DFT results

compound & symmetry & functional & remark & result \\
\hline
Sc4Si3GeO14 & R-3m & B1WC & - & theoretical energy gap 5.24 eV \\
AuAg5Sn6 & P-3m1 & GGA-PBEsol & - & D(E) averaged from about 0.4 eV below to about 0.4 eV above E_F 0.351 states/eV per atom \\
HfSn2S2Te2Se2 & C2/m & rev-vdW-DF2 & - & Hf-site bond length averaged over the 6 nearest neighbours 2.758 Å \\
Mo2AuSe4 & Fd-3m & r²SCAN & not the ground state & elastic stiffness coefficient c44 23.37 GPa; largest on-site spin moment 2.220 μB; polycrystalline Poisson's ratio ν (Hill average) 0.398; polycrystalline longitudinal sound velocity 3.861 km/s; speed of sound (shear waves, polycrystal) 1.590 km/s; elastic Debye temperature θ_D 188.0 K \\